Calculated properties

At the optB88-vdW level, GeSSe (space group Pmm2) (remark: doubtful: it relaxed to a cell whose proportions differ from the given one's by over 8%) shows a K0 of 27 GPa.
According to PET-MAD-S 1.6+D3(BJ) (machine-learned potential), Ca2CdI6 (space group C2/m) has a K0 of 14 GPa.
According to MEAM (force field), Ti₇Co₆ (space group R3̄m) has a K0 of 163 GPa.
According to PBEsol, La₃Ga₃Ge (space group Imm2) has a K0 of 62 GPa.
At the EAM (force field) level, Fe2Pd2Ni5 (space group C2/m) shows a K0 of 148 GPa.
According to SevenNet-l3i5 (machine-learned potential), Cu₂HgSiSSe₃ (space group Cm) has a K0 of 59 GPa.
At the MACE-MPA-0 (machine-learned potential) level, ordered ZnTa₁.₅Nb₀.₅N₄ (space group R3̄m) shows a K0 of 184 GPa.
At the PET-OMat-S (machine-learned potential) level, ordered Si₀.₁₂₅Ge₀.₈₇₅N₂ (space group R3̄) shows a K0 of 249 GPa.
According to MACE-MPA-0 (machine-learned potential), ordered Cs₀.₅Rb₀.₅CdSb₀.₂₅As₀.₇₅ (space group I4mm) has a K0 of 18 GPa.
At the HSE06 level, YSeS (space group P1) shows a K0 of 68 GPa.
At the PBEsol level, CaRuCoAs₂ (space group I4̄m2) shows a K0 of 68 GPa.
According to PBEsol, ordered Rb₀.₂K₀.₈F (space group C2/m) has a K0 of 32 GPa.